Calculated properties

NbCoGe (Pnma), +2.25% uniaxial strain along [001] by r2SCAN → cell parameter a 6.287 angstrom, b-axis length 3.690 angstrom, c lattice constant 7.258 angstrom, crystal density 8.856 g/cm3, average nearest-neighbor distance 2.444 angstrom, d_min(Co–first shell) 2.339 angstrom
Sr3Rh7Cu2 (R-3m), at 10 GPa by r2SCAN → cell parameter a 5.258 angstrom, c lattice constant 24.98 angstrom, crystal density 9.248 g/cm3, average nearest-neighbor distance 2.653 angstrom, d_min(Rh–first shell) 2.511 angstrom, largest Rh–ligand distance in the first coordination shell 2.649 angstrom